First-principles data

When Ta2MnAl3 (space group R-3m) is calculated with r²SCAN, the shear modulus μ is 125 GPa and the elastic modulus is 299 GPa. When Sr3Cu3Mn2O4S3 (space group P2) (element: Cu, temperature: 600, vacancies: 0) is calculated with PET-OMat corrected by r2SCAN, by classical dynamics (remark: from a line fitted to a curved Arrhenius plot), the Arrhenius barrier E_act for Cu diffusion in the ideal crystal, by MD with a DFT-corrected force field is 0.19 eV. We ran r2SCAN+rVV10 on RhAsSe (space group Pca21) and found that its E_form is -0.7 eV per atom. We ran harmonic phonons (r2SCAN+U, with PBEsol+U's Born charges) on LiNd3CuHf(SO4)4(TeO3)4 (space group P1) and found that its softest zone-centre optic mode frequency (r²SCAN+U, negative when imaginary) is 62 cm⁻¹, its r2SCAN+U maximum zone-center phonon frequency without the nonanalytic correction is 1214 cm⁻¹, its wavenumber of the softest cell-doubling mode from r²SCAN+U (negative when imaginary) is 30 cm⁻¹, its wavenumber of the largest imaginary mode at the r²SCAN+U level (written as negative, 0 if absent) is 0 cm⁻¹, its maximum phonon frequency (r2SCAN+U) is 1263 cm⁻¹ and its ⟨ωph⟩ (r2SCAN+U) is 426 cm⁻¹. We ran r²SCAN on HfGe2 (space group Cmcm) and found that its mean energy for a set of vacant lattice sites is 0.59 eV. We ran r²SCAN on CaTbScO4 (space group Pnma) and found that its E_form is -3.7 eV per atom. We ran r2SCAN+rVV10 on β-Ag2Te (space group P21/c) and found that its shear modulus μ is 16 GPa and its elastic modulus is 41 GPa. When CsRb3Cd4Cl12 (space group P-62c) (non-spin-polarized) is calculated with r2SCAN+rVV10, the calculated E_gap is 3.2 eV. When KNaY2Zr2O8 (space group P-421m) is calculated with r²SCAN, the area-averaged γ of the equilibrium crystal shape (ECS) is 0.60 J/m^2, the area fraction of the dominant facet family in the Wulff shape is 62 %, the equilibrium morphology flatness is 3.51, the elongation of the Wulff shape is 1, the Wulff shape sphericity Ψ is 0.71 and the formation energy of a 5-nanometer particle is -3.233 eV per atom. When the (013) surface plane of WNiPt (space group Imm2) (non-spin-polarized) is calculated with r²SCAN, the surface energy per unit area is 2.7 J/m^2. When Na3ErI6 (space group C2) is calculated with r2SCAN+rVV10 (remark: 4f moments left out), the magnetic moment is 0.0 μB per atom. We ran r²SCAN on CaO (space group P63/mmc) and found that its E_form is -3.1 eV per atom. Experimentally, CaO (cubic, Fm-3m) has a formation enthalpy of -634.9 kJ/mol (298 K).